HfOI (Pmmn) by r2SCAN+rVV10 → net moment 0.0 μB/atom
NaCo2Te2 (I4/mmm) by r2SCAN meta-GGA → density 5.71 g/cm³, energy above competing phases 163 meV/atom, cohesive energy 3.26 eV/atom, states at Fermi level 0.30 per eV per atom
W3Re3Si2N6 (P3m1) by r2SCAN meta-GGA → density 13.06 g/cm³, energy above competing phases 36 meV/atom, cohesive energy 6.66 eV/atom, states at Fermi level 0.23 per eV per atom
CsBeF3 (Pnma) by r2SCAN meta-GGA → density 3.61 g/cm³, energy above competing phases -1 meV/atom, cohesive energy 4.81 eV/atom
BaAl2O4 (Ima2) by r2SCAN meta-GGA → density 4.16 g/cm³, cohesive energy 6.26 eV/atom; vs measured: BaAl2O4 (P63): density = 3.99 g/cm³
ordered Rb0.5Li0.5EuF3 (P4/nmm) by DFT (PBE) → largest atomic moment 6.75 μB, magnetisation 0.99 T, size of the spin polarisation at Fermi level 97 %, lead of parallel spins over the best other order 0.0 meV per magnetic atom
Au3Se2Br (Cmcm) by r2SCAN+rVV10 → energy of formation -0.1 eV/atom
YFe2Ge2 (I4/mmm) by DFT (PBEsol) → density 7.38 g/cm³, states at Fermi level 0.57 per eV per atom